4H-silicon carbide, O_i-Ti_Si associate, 4H polytype, charge -1, spin 1/2, on the quasi-cubic site of Si, about Cs symmetry, nucleus: Si with 4 C at 1.84 to 1.92 Å, 2.96 Å from the atom with the most spin by PBEsol on HSE06 geometries (remark: this charge is never the stable one; sensitive to the k-mesh; rough, as it's sensitive to the k-mesh; the isotropic part lacks core polarization) -> ²⁹Si isotropic hyperfine coupling constant 2.46 MHz, A_dip(²⁹Si) (A∥ = A_iso + 2A_dip) -2.43 MHz